1. gas-phase reaction IrF6 → IrF5 + F: PBE0-D3(BJ) (remark: not checked against measurements) bond dissociation enthalpy, ΔH_298 306.8 kJ mol⁻¹, reaction entropy ΔS_r (298 K, 1 bar) 175 J/(mol K)
2. polar orthorhombic (Pca21) Hf0.5Zr0.5O2 with Si on 6.25% of the cation sites, clamped to the polar phase's (111) plane at 0% biaxial strain, in its own lowest orientation, one quasi-random Hf15Zr15Si2O64 cell: DFT (r2SCAN) (remark: not checked against measurements) min(a_pc, b_pc, c_pc) 5.042 angstrom, intermediate pseudo-cubic cell parameter 5.055 angstrom, long-axis lattice parameter of the pseudocubic cell 5.298 angstrom
3. H atom loss from gaseous TeHBr to form TeBr: PBE0-D3(BJ)//ωB97X-D3(BJ) (remark: not checked against measurements) bond dissociation energy (BDE) at 0 K 2.47 eV
4. cubic BAs [F-43m], Si on As's site, in the growth that favours it most, with chemical potentials relative to the elements of -0.33 eV for Si and 0 eV for As: r2SCAN with HSE06 band edges (remark: not checked against measurements) formation energy at the VBM for charge state -1 1.48 eV, formation energy with the Fermi level at midgap 0.56 eV